1. HfCp2(NH) adsorbed on Hf/N-terminated HfN(100): r²SCAN+rVV10//rev-vdW-DF2 (remark: the same calculation in rev-vdW-DF2 missed its lab check; an adsorbate's ring lies on the surface, and has nearly left its metal) energy of formation from Hf(s), CH$_4$(g), NH$_3$(g) and H$_2$(g) 8.02 eV
2. amorphous indium gallium zinc oxide with an atomic ratio of In:Ga:Zn = 3:2:1, In atom (bonded to 6 O; 3.74 Å from the defect) at an O vacancy with one H 6.8 Å away (charge +1; as H on metal; the missing O was bonded to 2 In, 1 Ga and 1 Zn; the metals nearest to the vacant site are Zn at 1.9 Å, In at 1.9 Å, Ga at 2.3 Å, In at 2.5 Å and In at 3.4 Å): LAK on r²SCAN geometries (remark: such values missed their lab check, which had only other elements; a learned potential made the glass; includes a lasting rearrangement of the glass) C_Q (e²qQ/h) of ¹¹⁵In 208 MHz
3. Ir(hfac)(CO) + SiH$_2$Cl$_2$ → Ir(SiH$_2$Cl)(hfac)Cl(CO) (gas phase, oxidative addition), hfac: hexafluoroacetylacetonate: ωB97X-D3(BJ) Hirshfeld partial charge on the Ir atom of the first reactant 0.16 e, d(Si–Cl) of the reacting bond in the second reactant 2.04 Å, Mayer bond order of the reacting Si-Cl bond in the second reactant 1.18, Hirshfeld atomic charge q(Si) in the second reactant 0.35 e
4. low-cristobalite SiO$_2$(101) (single-silanol coverage: 4.9 nm⁻²), band of the Al-O stretch of O bonded to Al and Hf (mixed with the Hf-O stretch of OH bonded to Hf; one mode per cell) at the reacting site after the step Hf-O-H* + AlMe3 → Hf-O-AlMe2* + CH4 (earlier: HfCl4 binds at O-H and loses Cl as HCl, then H2O replaces the grafted group's Cl with OH, releasing HCl (three times)), 1.6 nm² cell: PBEsol (remark: not checked against measurements; the product may have lower forms; less sure, as it couples to atoms that were held; rough, from few k-points) total in-plane IR intensity per cell (both components added) 220 km/mol
5. amorphous indium gallium zinc oxide with an atomic ratio of In:Ga:Zn = 1:1:2, Zn atom (bonded to 5 O; 3.55 Å from the defect) at an O vacancy (charge 0; the missing O was bonded to 2 In, 1 Ga and 1 Zn; nearest metals Ga at 1.6 Å, In at 1.9 Å, Zn at 2.3 Å, In at 2.7 Å and Ga at 3.0 Å): LAK on r²SCAN geometries (remark: such values missed their lab check; a learned potential made the glass; includes a lasting rearrangement of the glass) nuclear quadrupole coupling constant C_Q of ⁶⁷Zn 17.4 MHz
6. amorphous In-Zn oxide (In:Zn = 1:2), O atom (bonded to 1 In and 3 Zn; 3.04 Å from the defect) at an O vacancy holding one H (charge -1; as H on metal; the missing O was bonded to 4 Zn; nearest metals Zn at 1.6 Å, Zn at 1.6 Å, Zn at 1.8 Å, Zn at 2.1 Å and Zn at 3.3 Å): LAK on r²SCAN geometries (remark: such values missed their lab check; a learned potential made the glass; it may ionize in a larger cell; metals trap two of the electrons, and in HSE06 such forms are almost never as stable as charge +1) ¹⁷O quadrupolar coupling constant C_Q 1.70 MHz
7. monolayer H-WTe2 on a polar monolayer of α-In2Se3, 2×2 on √3×√3 cells, rotated by 30°, the polar layer strained to fit, the polar layer's dipole towards H-WTe2, which lies on its fourfold side: optB86b-vdW (remark: not checked against measurements; sensitive to the choice of valence shells) interlayer BE 17.79 meV/Å^2, distance from the top atomic plane of the lower layer to the bottom atomic plane of the upper layer 3.570 Å
8. the aqueous cleavage of the Ge-Ge bond of GeH(GeH3)2-GeH3 (a cluster model of germanium) by acid hydrolysis with H3O⁺, 3 further explicit waters, etchant at 1 mol/L, dissociative path: PBE0-D3(BJ)/SMD//B3LYP-D4 (remark: this method missed its lab check; no saddle was found, so a constrained structure stands in for it) ΔG‡(TS2) with respect to the separated reactants for Ge–O bond formation at 25 °C 149.6 kJ mol⁻¹
9. H-terminated Si(100)-(2×1) (one H per dimer atom), band of the Si-Si stretch of Si bonded to C, two Cl and Si (mixed with the symmetric Si-Cl stretch of Cl bonded to Si; motion of the slab's own bonds; one mode per cell) at the reacting site after the step Si-H* + Si(nPr)Cl3 → Si-Si(nPr)Cl2* + HCl, 1.2 nm² cell: rev-vdW-DF2 (remark: not checked against measurements; the product may have lower forms) infrared band strength per cell for out-of-plane polarisation 0.6 km/mol
10. CdSe [F$\bar{4}$3m, #216], in tension along [110], other stresses relaxed: r²SCAN ΔV/V$_0$ at 1% tensile strain 0.3 %, ΔV/V$_0$ at 2.5% tensile strain 0.6 %, ΔV/V$_0$ at 5% tensile strain 1.1 %, ΔV/V$_0$ at 7.5% tensile strain 1.3 %, ΔV/V$_0$ at 10% tensile strain 1.3 %, ΔV/V$_0$ at 12.5% tensile strain 1.0 %
11. gaseous GeMe3(CF3), name: trimethyl(trifluoromethyl)germane: binary-encounter-Bethe (BEB) theory on G0W0 levels//ωB97X-D3(BJ) (remark: not checked against measurements) σ$_{ion}$ (total, electron impact, 100 eV) 17.1 Å², σ$_{ion}$ (total, electron impact, 200 eV) 14.2 Å², σ$_{ion}$ (total, electron impact, 500 eV) 8.69 Å², σ$_{ion}$ (total, electron impact, 1000 eV) 5.36 Å²
12. initially bare TiN(100), then modified (N replaced by 2 O: 1.4 per nm²), recoil ejection of TiO2 from the surface, kick along the outward normal to the group TiO2 as a whole with ligands that it shared with its neighbours, which has 4 Ti-N and 4 O-Ti bonds to the surface and whose Ti lies 1.65 Å below the highest atom, 0.71 nm² cell at 0 K, one trajectory after a recoil of 13.15 eV: r²SCAN molecular dynamics potential energy gain after 9.37 fs 1.18 eV, potential energy gain after 19.65 fs 3.45 eV, potential energy gain after 31.22 fs 5.42 eV, potential energy gain after 44.32 fs 6.80 eV, potential energy gain after 59.04 fs 8.57 eV, potential energy gain after 77.97 fs 9.50 eV
13. interstitial oxygen in amorphous indium gallium zinc oxide (In:Ga:Zn = 3:1:2), mean over sites, Fermi level at the conduction band minimum, against ½O2: HSE06 (remark: a learned potential made the glass; not checked against measurements, and a related check on crystals missed) defect formation energy E^f[X^q] for q = -2 -0.56 eV
14. van der Waals stack of 3 GaS monolayers in AbbA-BccB-CaaC registry, sites lettered from the bottom, anions in capitals: rev-vdW-DF2 (remark: not checked against measurements; this method probably binds layers somewhat too strongly) interlayer binding energy E$_b$ per interface 15.86 meV/Å^2
15. amorphous TiSi2O6, reaction Si-O + H2O → Si-OH + H-O of one molecule with one Si-O bond, at one 1.61 Å bond picked for a low transition state, with the attacked Si bonded to 4 O, and the leaving O to 1 Si and 2 Ti at angles of 111° and 138° to the bond, before the molecule comes: r²SCAN+rVV10 (remark: a learned potential made the glass) Bader charge on the attacked Si atom 3.25 e, partial charge (Bader) on the leaving O -1.45 e
16. bare Ir(111), band of the Hf-Cl stretch of Cl bonded to Hf (2 modes per cell) at the reacting site after the step HfCl4 → HfCl3* + Cl*, 1.0 nm² cell: r²SCAN+rVV10 (remark: not checked against measurements; the product may have lower forms) infrared band strength per cell for out-of-plane polarisation 23 km/mol
17. gaseous W(CO)4(NCMe)⁻, doublet, anion of: (acetonitrile)tetracarbonyltungsten: ωB97X-D3(BJ) Hirshfeld charge of the tungsten atom 0.05 e, minimum Hirshfeld fragment charge of one carbonyl ligand -0.25 e, most positive Hirshfeld charge on a single CO ligand -0.16 e, Hirshfeld partial charge on the CH₃CN ligand -0.28 e, Hirshfeld N$_α$ − N$_β$ for the W atom 0.32
18. a shorted capacitor of tetragonal (P42/nmc) ZrO2 (100) between O-ended IrO2(100) electrodes, 8 cation planes thick, clamped to the polar phase's lattice, pseudocubic indices, fourfold axis in the plane along the polar phase's long axis, rutile IrO2 strained to fit the film, single domain: PBEsol with a finer k-mesh on r²SCAN+rVV10 geometries (remark: the same calculation in HSE06 missed its lab check) (φ$_n$,top + φ$_n$,bottom)/2 2.01 eV, hole Schottky barrier φ$_p$ (top and bottom interface average) 1.93 eV
19. short-circuited W(110)/HfO$_2$(001)/W(110) capacitor with a polar Pca2_1 film, 8 cation planes thick, bcc W strained to fit the film, abrupt single-domain model, polarization counted from cubic fluorite, with 1/2 N added for each outermost cation at its top interface, polarized away from the top interface, at the interface that the polarization points toward: r²SCAN+rVV10 (remark: not checked against measurements) areal density of O(film)–W(electrode) contacts 8.9 per nm², shortest distance from a film oxygen atom to an electrode tungsten atom 2.02 Å, interatomic distance averaged over O(film)···W(electrode) contacts 2.10 Å, areal density of Hf(film)–W(electrode) contacts 30.6 per nm², shortest distance from a film hafnium atom to an electrode tungsten atom 2.82 Å, interatomic distance averaged over Hf(film)···W(electrode) contacts 3.27 Å
20. Hf$_{0.5}$Zr$_{0.5}$O$_2$ + 12.5 at.% Al (cation basis), orthorhombic Pbca, antipolar, with 3.12% of O sites empty to balance the dopant charge, clamped to the polar phase's (111) plane at +2% biaxial strain, in its own lowest orientation, one quasi-random Hf14Zr14Al4O62 cell: r²SCAN+rVV10 (remark: not checked against measurements) pseudocubic lattice parameter, shortest axis 5.010 Å, middle pseudocubic lattice parameter 5.097 Å, longest pseudocubic lattice constant 5.228 Å
21. a single Mo adatom on Al(111) with Ta in a quarter of its top layer: transition-state theory on RPBE with r²SCAN+rVV10's prefactor (remark: not checked against measurements; the added element's arrangement is assumed; the prefactor is assumed, and may be tenfold off) atomic exchange rate per path, adatom with surface atom, at 25 °C 9.1e-07 s⁻¹, atomic exchange rate per path, adatom with surface atom, at 100 °C 0.0061 s⁻¹, atomic exchange rate per path, adatom with surface atom, at 250 °C 140 s⁻¹, atomic exchange rate per path, adatom with surface atom, at 400 °C 37000 s⁻¹
22. amorphous GeSe2, reaction Ge-Se + HBr → Ge-Br + H-Se of one molecule with one Ge-Se bond, at one 2.39 Å bond picked for a low transition state, with the attacked Ge bonded to 4 Se, and the leaving Se to 2 Ge at an angle of 103° to the bond: PBE0-D3(BJ) on r²SCAN+rVV10 geometries (remark: barely checked against measurements; a learned potential made the glass; probably about 0.2 eV too low, to judge by coupled cluster on molecules; the highest of 3 saddles; a higher saddle may lie on the way; counted from a lower form of the glass) TS energy (relative to the isolated molecule and bare glass) 0.21 eV
23. MoP [P$\bar{6}$m2, #187], iron diffusion via vacancies, on P's site, paired with a vacancy of P: r²SCAN (remark: not checked against measurements) vacancy–solute binding energy, positive for attraction 0.00 eV
24. a-Ga-Zn-O (cation ratio Ga:Zn = 2:1), O atom (bonded to 2 Ga and 1 Zn; 2.53 Å from the defect) at an O vacancy (charge +2; the missing O was bonded to 3 Ga; nearest metals Ga at 2.7 Å, Ga at 2.7 Å, Ga at 3.3 Å, Zn at 3.3 Å and Ga at 3.3 Å): r²SCAN (remark: not checked against measurements; a learned potential made the glass; without the cell's charged background, about 0.2 eV higher per unit of positive charge; with the core hole its sign may differ) initial-state O 1s binding energy relative to the average for oxygen in the defect-free film -0.46 eV, O 1s binding energy shift in the initial-state approximation, relative to the same atom without the defect 0.06 eV